With r2SCAN on r2SCAN+rVV10 geometries, we obtain for a Si atom (bonded to C and 3 Cl) of gaseous trichloro(methyl)silane (SiMeCl3) (isolated molecule) a ground-state QTAIM charge of Si of 2.86 e and a Bader charge of Si with the core hole (hole charge included) of 2.19 e.
With rev-vdW-DF2, we obtain for the elementary step CCHC(CHC)CHC* + * → CCHCCHC* + CHC* on Ni(111) a transition-state C–C bond length for the bond being broken of 1.98 Å, a transition-state imaginary-mode wavenumber with immobile slab atoms, sign dropped of 418 cm-1, a net atomic Bader charges summed over the adsorbate in the transition state of -1.54 e and a ZPE correction to E_a,fwd of -0.10 eV.